1. bare non-crystalline InGaZnO<sub>4</sub>, Cl atom (bonded to Cl, and to O of the surface) of intact adsorbed Cl2, adsorbate coverage of 0.86 per nm²: PBEsol ΔSCF on r2SCAN+rVV10 geometries (remark: not checked against measurements; one small patch, and a learned potential made the glass; partly dissociated, with a bond stretched by over 18%; at best metastable, as a reacted form is lower; less sure, as electrons probably drifted into a level that the hole pulls down) Cl 2p3/2 core-level shift (CLS) from Cl bonded to Cl in the free Cl<sub>2</sub> molecule -1.80 eV
2. freestanding (111)-oriented HfO<sub>2</sub> thin film 5 cation layers thick, cut from the ferroelectric orthorhombic Pca2_1 phase, P along [001], double-sided H<sub>2</sub>O adsorption (1 per face) with 1 H⁺ removed at P+ and re-adsorbed at P−, all per 45 Å² cell: one-shot HSE06 on r2SCAN+rVV10 orbitals and geometries (remark: not checked against measurements; sensitive to the arrangement of H) ionization energy shift with respect to the bare film (referenced to the bulk band edge, average of both faces) -0.69 eV
3. single In adatom on α-cristobalite SiO2(101) with 4.9 single silanols per nm², unreacted with the surface: HSE06+D3(BJ)//r2SCAN+rVV10 (remark: the same calculation in r2SCAN+rVV10 missed its lab check) −E<sub>ads</sub>, relative to the free atom (positive for stable adsorption) 0.76 eV
4. the reaction cyclo[CCH2CH(O)CHCHCH]* → cyclo[CCHCH(O)CHCHCH]* + H* on Mo(110): optB88-vdW//rev-vdW-DF2 (remark: the same calculation in rev-vdW-DF2 missed its lab check) transition-state energy relative to the adsorbed reactant 0.54 eV
5. corundum (Al<sub>2</sub>O<sub>3</sub>), Co dopant on an Al site (CoAl), lowest-energy configuration for each charge state: DFT-r2SCAN (remark: not checked against measurements) lowest eigenvalue of the elastic dipole tensor in charge state 0 (positive for lattice expansion) 0.0 eV, P<sub>2</sub> (q = 0), elastic dipole tensor eigenvalue with P<sub>1</sub> ≤ P<sub>2</sub> ≤ P<sub>3</sub> (positive for expansion) 0.2 eV, elastic dipole tensor, max. principal value (q = 0, > 0 for expansion) 0.2 eV
6. clean Ru(0001) surface, surface Ru atom (bonded to 9 Ru, and to S of the adsorbate; level with the adsorbate-free surface's top heavy atom) beside reacted H2S (split into S (on Ru) and 2 × H (on Ru)), adsorbate coverage of 0.99 per nm²: r2SCAN+rVV10 (remark: other products may be lower) min. Ru-Ru bond distance 2.59 Å, max. Ru-Ru bond distance 2.79 Å, distance from surface Ru to the bonded S atom of the adsorbate 2.29 Å
7. β-N<sub>4</sub>Si<sub>3</sub>, S dopant on a N site (SN), 3-fold Si-coordinated N site, mean distance 1.74 Å, total magnetic moment 1 μB for q = -2 and 0 μB for q = -3, metastable configuration for q = -2: HISS (remark: it has rearranged away from the named sites; one charge is never the lowest (negative U); such barriers missed their lab check, and real ones can be far lower) classical activation energy for electron capture at charge -2, from the CC diagram 0.04 eV, Marcus-theory energy barrier to electron capture, initial charge -2 0.04 eV, Marcus hole-capture barrier, q = -3 1.93 eV
8. c-Si, F–Au defect pair (F<sub>i</sub>–Au<sub>Si</sub>), charge -1, spin 1/2, about Cs symmetry, nucleus: Au with 3 Si at 2.34 to 2.43 Å and 1 F at 2.47 Å, part of the defect, 2.43 Å from the atom with the most spin: DFT-HSE06 (remark: transition-metal guests' couplings missed their lab check; sensitive to the k-mesh; the orbital term is left out, and may be large) ¹⁹⁷Au isotropic hyperfine coupling constant -46.4 MHz, ¹⁹⁷Au anisotropic hyperfine coupling b (A<sub>∥</sub> = a + 2b) 18.4 MHz